DFT results

amorphous InGaZnO4, In atom (with a share of the trapped electrons; neighbours O at 2.08, 2.13 and 2.15 Å; nearest metal Ga at 2.66 Å; 4.68 Å from the defect) at interstitial H (charge -1; as a hydroxyl; nearest metals Zn at 2.4 Å, Zn at 2.4 Å, Zn at 2.5 Å, In at 2.7 Å and Ga at 2.8 Å)
functional: HSE06 on r2SCAN geometries
remark: such values missed their lab check, which had only other elements; a learned potential made the glass; metals trap two of the electrons, and in HSE06 such forms are almost never as stable as charge +1; includes a lasting rearrangement of the glass; the sign means little, as η is near 1
¹¹⁵In quadrupolar coupling constant C_Q: -351 MHz
electric field gradient asymmetry parameter: 0.99